Simulation summary

Within HSE06 on r2SCAN geometries, a Zn atom (bonded to 5 O at 2.00 to 2.17 Å) in non-crystalline In-Zn oxide of metal composition In:Zn = 1:3 (no defects, quench #1) (remark: such values missed their lab check; a learned potential made the glass) is found to have a ⁶⁷Zn NMR quadrupolar coupling parameter C_Q of 16.8 MHz.
Within r2SCAN+rVV10, the etch step HCl(g) → Cl (on 3 Y) + H (on 1 O) (HCl splitting its H-Cl bond, starting over Y and O) on fluorine-modified bixbyite Y2O3(111) with bridging fluorine at an areal density of 3.1 atoms/nm² (supercell cross-section 1.94 nm²) is found to have a computed electronic gap of the starting thin slab model, counting surface states of 4.25 eV and a computed E_gap (thin slab, incl. surface states, products adsorbed) of 4.29 eV.
A substitutional phosphorus impurity at the oxygen site in triclinic ordered Hf0.5Zr0.5O2 (space group P-1, no. 2) (chemically ordered alloy, 2i lattice site, neighbour shell of 1 Hf, 2 Zr and 1 O with mean radius 2.20 Å, chemical potential limit most favourable to the defect (P: 0 eV, O: -3.99 eV, pure elements taken as zero)) was studied in r2SCAN with HSE06 band edges (remark: not checked against measurements), where its defect formation energy at the valence band maximum (q = +3) equals -4.99 eV, its defect formation energy at the valence band maximum (q = +2) equals -1.80 eV, its defect formation energy at the valence band maximum (q = +1) equals 0.78 eV, its defect formation energy at the valence band maximum (q = 0) equals 4.33 eV, its defect formation energy at the valence band maximum (q = -1) equals 7.48 eV and its defect formation enthalpy with the Fermi energy at midgap equals 3.08 eV.
Within rev-vdW-DF2, the reaction Mo(N(CH3)2)2* + O* → Mo(CH3NCH2)(N(CH3)2)* + OH* on Mo(110) (remark: this method puts whole depositions too far uphill) is found to have a reaction energy for separately adsorbed reactants and products of 0.35 eV.
A C atom (in C3H9Si; bonded to 3 H and Si) of reacted SiMe3Cl (split into C3H9Si (on Ru) and Cl (on Ru)) on bare Ru(0001) slab (surface coverage 0.99 nm⁻²) was studied in r2SCAN+rVV10 (remark: other products may be lower), where its minimum C–H bond length equals 1.09 Å, its C-H bond length (max) equals 1.10 Å, its d(C–Si) equals 1.89 Å and its perpendicular height above the outermost heavy atom of the adsorbate-free substrate equals 3.4 Å.
Within r2SCAN, an O atom (bonded to 1 In and 3 Zn; to 2 In and 2 Zn without the defect; 2.86 Å from the defect) at an O vacancy holding one H (charge -1; as H on metal; the missing O was bonded to 3 In and 1 Ga; nearest metals Ga at 2.0 Å, In at 2.2 Å, In at 2.3 Å, In at 2.7 Å and In at 3.0 Å) in a-InGaZnO4 at a low density of 5.53 g/cm³ (remark: such values missed their lab check; a learned potential made the glass; metals trap two of the electrons, and in HSE06 such forms are almost never as stable as charge +1) is found to have a ¹⁷O quadrupolar coupling constant C_Q of 3.38 MHz and a quadrupole asymmetry parameter η of 0.29.
Within HSE06 + transition-state theory with a kT/h prefactor, an N vacancy near the interface of Si3N4 on the polar faces of GaN (1.4 Å into the GaN from interface 1, the Ga face, (0001), of GaN against Si3N4, total charge +1, reaction: the N vacancy + H2 → 2 H on its cations) (remark: one path at one site in one model; not checked against measurements) is found to have a zero-point-corrected log10 of the reverse reaction rate in s⁻¹ at 125 °C of -12.3 and a zero-point-corrected log10 of the reverse reaction rate in s⁻¹ at 400 °C of -1.8.
Within transition-state theory on ωB97M-V//r2SCAN+rVV10, butyl(dimethylamino)dimethylsilane adsorbed on methylated a-SiO2 (SiOCH model) with 2.8 Si-CH3 and 1.4 OH per nm² (10 Pa gas pressure, 1.45 nm² cell) (remark: not checked against measurements; one patch of a glass that a learned potential made; the slab may have a lower form) is found to have a log₁₀ of the equilibrium fractional surface coverage of the undissociated molecule at 250 °C, reactions excluded of -5.6.